Compound & System & Functional & Remark & Thermochemical threshold Eth(0 K) [eV] \\
\hline
gas-phase dissociative ionization e⁻ + Ni(CO)2(NMe3) → Ni(CO)(NMe3)⁺ + CO + 2 e⁻ & - & PBE0-D3(BJ)//ωB97X-D3(BJ) & not checked against measurements; the double hybrid and the other functionals disagree & 7.34 \\
the gas-phase dissociative ionization e⁻ + SF5Cl → SF5 + Cl⁺ + 2 e⁻ & - & B2GP-PLYP-D3(BJ)//ωB97X-D3(BJ) & not checked against measurements & 15.23 \\
reaction MgHCl(g) + e⁻ → MgH(g) + Cl⁻(g) & - & r2SCAN-D4//ωB97X-D3(BJ) & not checked against measurements & 1.25 \\
gas-phase dissociative ionization e⁻ + SiCpF2 → SiCpF⁺ + F + 2 e⁻ & - & CCSD(T)//ωB97X-D3(BJ) & not checked against measurements & 12.71 \\
gas-phase ion-pair formation e⁻ + Rh(EtCp)(CO)2 → Rh(CO)2⁺ + EtCp⁻ + e⁻ & - & B2GP-PLYP-D3(BJ)//ωB97X-D3(BJ) & not checked against measurements; a ground state's spin is unsure & 10.38 \\
gas-phase dissociative ionization e⁻ + AlCpCl2 → AlCl2⁺ + Cp + 2 e⁻ & - & B2GP-PLYP-D3(BJ)//ωB97X-D3(BJ) & not checked against measurements & 11.22 \\
gas-phase dissociative electron attachment e⁻ + RuMe(CO) → Ru(CO)⁻ + CH3 & - & B2GP-PLYP-D3(BJ)//ωB97X-D3(BJ) & not checked against measurements; spin-contaminated & 1.25 \\
gas-phase dissociative electron attachment e⁻ + Et2O → CH3CHOCH2CH3⁻ + H & parent molecule: diethyl ether & ωB97M-V//ωB97X-D3(BJ) & not checked against measurements & 4.19 \\
reaction SiHBr₂I(g) + e⁻ → SiBr₂I(g) + H⁻(g) & - & CCSD(T)//ωB97X-D3(BJ) & not checked against measurements & 2.97 \\
e + AlH₂Br → H + AlHBr+ + 2e (dissociative ionization, gas phase) & - & ωB97M-V//ωB97X-D3(BJ) & not checked against measurements & 10.79 \\
gas-phase ion-pair formation e⁻ + TiCpCl → TiCp⁺ + Cl⁻ + e⁻ & - & r2SCAN-D4//ωB97X-D3(BJ) & not checked against measurements & 7.48 \\
gas-phase dissociative electron attachment e⁻ + IrMe(CO)4 → Ir(CO)4 + CH3⁻ & - & ωB97M-V//ωB97X-D3(BJ) & not checked against measurements & 2.32 \\